According to DFT-LDA, Li5HF4 (space group R-3m) (remark: doubtful: it includes the strain energy of another functional's geometry) has a formation energy of -2.65 eV/atom. At the optPBE-vdW level, La2Ir3CuIn4 (space group P-4m2) shows a formation energy of -0.37 eV/atom. According to MACE-MPA-0 (machine-learned potential), Al7MgSr2 (space group P-4m2) has a formation energy of -0.21 eV/atom. At the AM05 level, Cu2P4Pb3Zn2 (space group P-3m1) (remark: doubtful: it includes the strain energy of another functional's geometry) shows a formation energy of -0.07 eV/atom. According to optB86b-vdW, P3Rh4Sr (space group P4/mmm) (remark: doubtful: it includes the strain energy of another functional's geometry) has a formation energy of -0.87 eV/atom. According to rev-vdW-DF2, MoS2Se2W (space group R3m) has a formation energy of -0.82 eV/atom. At the DFT (PBEsol) level, Ag2CuNbS3Te (space group Cm) (ordered, space group Cm, 50% unlike pairs) shows a formation energy of -0.46 eV/atom. According to DFT-LDA, Sr2Mo3O8 (space group C2/m) (remark: doubtful: it includes the strain energy of another functional's geometry) has a formation energy of -2.60 eV/atom. At the PET-MAD-S 1.6 (machine-learned potential) level, HfS3SeTi (space group Cm) (remark: doubtful: it includes the strain energy of another functional's geometry) shows a formation energy of -1.60 eV/atom. At the DFT (PBEsol) level, CuSO4 (copper(II) sulfate) (space group I-4) shows a formation energy of -1.14 eV/atom. Experiment gives CuSO4 (Pnma) a formation enthalpy of -771.4 kJ/mol (298 K). At the optB86b-vdW level, B6CrNbTa4 (space group P2/m) (remark: doubtful: it includes the strain energy of another functional's geometry) shows a formation energy of -0.51 eV/atom. At the mBEEF level, NiPtSi2Ti2 (space group R3m) shows a formation energy of -0.89 eV/atom. At the SCAN+rVV10 level, Co2Ge3W (space group P-4m2) shows a formation energy of -0.16 eV/atom. At the vdW-DF-C09 level, Al2HgNi3 (space group P4/mmm) (remark: doubtful: it includes the strain energy of another functional's geometry) shows a formation energy of -0.45 eV/atom. At the DFT (PBEsol) level, AlAs2Ga2P (space group P3m1) shows a formation energy of -0.37 eV/atom. According to r2SCAN+SOC, MoRh (space group Pmma) (remark: doubtful: it includes the strain energy of another functional's geometry) has a formation energy of -0.19 eV/atom. According to SevenNet-0 (machine-learned potential), CdSe2Te2Zn3 (space group R3m) has a formation energy of -0.32 eV/atom. At the r2SCAN meta-GGA level, Au4Cu3 (space group Immm) shows a formation energy of -0.05 eV/atom. At the mBEEF level, AlTaZr (space group P63/mmc) shows a formation energy of -0.27 eV/atom. At the r2SCAN meta-GGA level, CdMg4S4Te (space group I4/m) shows a formation energy of -1.30 eV/atom. According to optPBE-vdW, Ca3Y (space group P4/nmm) has a formation energy of 0.03 eV/atom. At the DFT (PBEsol) level, Cl8F4K3Rb (space group I4/mmm) shows a formation energy of -1.43 eV/atom. According to DFT-LDA, AgPdSn (space group P4/nmm) (remark: doubtful: it includes the strain energy of another functional's geometry) has a formation energy of -0.25 eV/atom. At the mBEEF level, S3Sn2Te3Ti (space group P3m1) (remark: doubtful: it includes the strain energy of another functional's geometry) shows a formation energy of -0.47 eV/atom.